Calculated properties

crystal, symmetry, case, theory, result
ordered Mg₀.₄Cd₀.₆S₀.₆Se₀.₄, R3m, -, BLYP, elastic modulus C13 31.79 GPa; elastic modulus C33 85.78 GPa; elastic modulus C44 15.19 GPa; Hill-averaged Poisson ratio 0.337; longitudinal wave speed cL in a polycrystal 4.352 km s⁻¹; shear sound speed (polycrystalline) 2.157 km s⁻¹
Al₄N₃P, P3m1, 3 GPa, PET-OMAD-S (machine-learned potential), volume 12 Å3/atom
ordered LiAgSe₀.₅S₀.₅, Pm, -, GGA-PBEsol, "highest Γ-point phonon frequency of the simulation cell 402.5 cm⁻¹; energy of mixing ΔE_mix (reference states: LiAgS and LiAgSe, both in space group Pmn21) 3.035 meV atom⁻¹"
Ba₂CuAgC, P4/mmm, -, r²SCAN, "N(E) within ~0.2 eV of EF 0.431 states/eV per atom; direction-averaged Drude plasma frequency 2.868 eV; Drude plasma frequency for light polarized in the basal plane 2.513 eV; c-axis Drude plasma frequency 3.470 eV; bulk resistivity × MFP, directional mean 28.12 10⁻¹⁶ Ω m²; basal-plane resistivity scaling figure of merit (ρ0λ) 36.93 10⁻¹⁶ Ω m²"